DFT results

Ni3GeSi2 (0 0 1) [Pmmn, orthorhombic], t_film = 4.8 Å by PBE => work function 4.37 eV
fct CoPt (1 1 0), t_film = 11.3 Å by PBEsol => work function 5.25 eV
YAuSn, (10-10) slab, ca. 8 Å thick, outermost tin exchanged for aluminum by PBE => work function 4.32 eV
BiAs (1 0 0) [C2/m, monoclinic], t_film = 10.8 Å by PBE => work function 4.24 eV
LaRu2P2 [I4/mmm], (100) surface, 8.1 Å film by LDA => work function 4.37 eV
HfNI, neutral V(Hf) defect in a sheet, with -2% equibiaxial in-plane strain applied to a 24-atom cell by revPBE (remark: doubtful) => work function 5.30 eV
hcp Re [P63/mmc], (10-11) surface, 10.5 Å film by PW91 => work function 5.00 eV; vs experimental value: work function 5.36 eV ((10-11) face, clean, annealed below 800 K, second of two surface structures; flat facet may raise measured value, probe-hole field emission)
GaAl2As3 (0 0 1) [Immm, orthorhombic], t_film = 16.8 Å by LDA => work function 4.67 eV